formula, symmetry, system, method, result
La2Ni3Si2(001) surface, "C2/m, #12", 17.8 Å slab, DFT-HSE06, computed electronic band gap 0.00 eV
MoNb4W5, "P4/mmm, #123", "Ta_Nb (site 1 of 2), dopant: Ta, 12.5%", DFT-r2SCAN, lattice parameter a 3.209 angstrom; c lattice constant 16.11 angstrom; average nearest-neighbor distance at the 8-coordinate dopant site 2.792 angstrom; ΔV_atom/V_atom 0.011 %
Ca4PSn, "P4/mmm, #123", "Ga_Sn, substitution level 1/4", HISS, density of states within about 0.4 eV of the Fermi energy 0.298 states/eV per atom
HgMgS2, "Cm, #8", -, DFT-PBEsol, computed electronic band gap 1.30 eV